DFT (LDA) gives the tetragonal Ir<sub>4</sub>Rh<sub>5</sub>(110) surface in I4/mmm, #139 (11.4 Å thin film) (remark: doubtful: it includes the strain energy of another functional's geometry) a surface energy of 3.7 J/m².